First-principles data

[rev-vdW-DF2] breakdown of Al(CH3)Br already adsorbed on molybdenum (111) into AlBr* and CH3* (remark: this method missed its lab check): reaction barrier measured from the adsorbed reactant = 0.41 eV
[optB88-vdW//rev-vdW-DF2] decomposition of adsorbed Mo(NH)(OH)Cl2 to adsorbed Mo(OH)Cl2 and NH over the Mo/N-terminated (001) surface of β-Mo2N (remark: the same calculation in rev-vdW-DF2 missed its lab check; the program warned about an electronic state): reaction barrier measured from the adsorbed reactant = 1.33 eV
[optB88-vdW//rev-vdW-DF2] the reaction CO2* → CO* + O* on Ir(111) (remark: the same calculation in rev-vdW-DF2 missed its lab check): reaction barrier measured from the adsorbed reactant = 0.55 eV, transition-state energy referenced to the vapor-phase reactant = 0.32 eV
[RPBE//rev-vdW-DF2] elementary step CCH2OH* + * → CCHOH* + H* on Ru(0001): reaction barrier measured from the adsorbed reactant = 0.12 eV